Calculated properties

Within mBJ, alpha-BiB3O6 (+2.25% equibiaxial strain in (100)) is found to have an electron effective mass of 1.26 m_e.